When Hf0.5Zr0.5O2 with the monoclinic P21/c structure and 6.25% cationic substitution by Si (cell and ions relaxed to zero stress, single Hf15Zr15Si2O64 SQS cell) is calculated with DFT-HSE06, the direction-averaged clamped-strain static permittivity is 17.7, the lowest eigenvalue of the clamped static dielectric tensor is 15.2, the intermediate principal value of the clamped static dielectric tensor is 17.9 and the largest principal static relative permittivity ε^S is 19.9.

When gaseous pyrazine is calculated with binary-encounter-Bethe (BEB) theory on Hartree-Fock orbitals with an ωB97M-V threshold (remark: not checked against measurements), the Maxwellian electron-impact ionization rate coefficient at Te = 2 eV is 2.2e-16 m³/s, the Maxwellian electron-impact ionization rate coefficient at Te = 3 eV is 1.8e-15 m³/s, the Maxwellian electron-impact ionization rate coefficient at Te = 5 eV is 1.2e-14 m³/s and the Maxwellian electron-impact ionization rate coefficient at Te = 10 eV is 6.8e-14 m³/s.

When Sn on Mg's site in MgO (Fm-3m) (charge +2, no free-carrier scattering, 1e20 defects/cm³) is calculated with HSE06 (partly with r²SCAN force constants) + T-matrix and Boltzmann transport (remark: the same calculation in r2SCAN missed its lab check on dopants that give free carriers), the κL (300 K, defect mass perturbation only) is 44.3 W/m·K.

When the aqueous reaction HF + Si(OH)3(OHf(OH)3) → Si(OH)4 + HfF(OH)3 (undissociated molecules at 1 mol/L in pure water, no explicit solvent) is calculated with ωB97M-V/C-PCM//B3LYP-D4 (remark: checked against only a few measurements), the G(products) − G(reactants) at 25 °C is -32.9 kJ mol⁻¹.

When the reaction O-H* + O-SiCl3* → (O)2SiCl2* + HCl (later ligand exchange; following O-H* + SiCl4 → O-SiCl3* + HCl; the grafted Si is bonded to one O of the surface) on OH-terminated amorphous SiO2 (4.1 OH/nm²) (in-plane supercell area 1.45 nm²) is calculated with r²SCAN+rVV10 (remark: not checked against measurements; one patch of a glass that a learned potential made), the reaction energy ΔEr to the isolated products is 0.36 eV, the surface reaction energy excluding product desorption is 0.12 eV and the E_des of the gaseous product is 0.25 eV.

We ran PBEsol ΔSCF on r²SCAN+rVV10 geometries on an O atom (in C5H7O2; bonded to C, and to Ru of the surface; O-C 1.25 Å, O-surface Ru 2.13 Å) of the adsorbed product of the step Cu(acac)2 → Cu(acac)* + acac* on clean (0001) surface of ruthenium (adsorbate coverage of 0.99 per nm²) (remark: not checked against measurements; the product may have lower forms) and found that its work-function-corrected O 1s binding energy shift vs. O with 2 bonded H neighbours in H2O vapour (Φ of the adsorbate-free surface added) is -3.35 eV.

We ran DFT-r2SCAN on an O atom (bonded to 2 In and 2 Zn; 2.77 Å from the defect) at an O vacancy holding two H (charge 0; as two H on metals; the missing O was bonded to 4 In; nearest metals In at 1.9 Å, In at 2.2 Å, In at 2.4 Å, In at 2.4 Å and Ga at 3.4 Å) in amorphous phase of In-Ga-Zn-O with 3:1:2 cation stoichiometry (remark: such values missed their lab check; a learned potential made the glass) and found that its C_Q (e²qQ/h) of ¹⁷O is -1.81 MHz and its ηQ is 0.82.

We ran DFT-r2SCAN on As substituting for Si at the Σ13 (510)[001] symmetric tilt grain boundary in diamond-cubic Si (substituting for Si 0.9 Å from the boundary plane, charge +1, one solute atom per 1.51 nm²) (remark: not checked against measurements; no finite-size charge correction) and found that its segregation energy relative to a substitutional site in bulk Si (negative = favorable segregation) is -0.19 eV.